We ran r2SCAN+rVV10 on BaC2O2N2 (R-3c) and found that its volume is 14 Å³ per atom.
We ran r2SCAN on Hf3V2Ge3 (P63/mcm) and found that its volume is 17 Å³ per atom.
We ran r2SCAN on Cu2CdSnTe2Se2 (Fmm2) and found that its volume is 27 Å³ per atom.
When InSb2Se3 (P-3m1) is calculated with r2SCAN+rVV10, the volume is 28 Å³ per atom.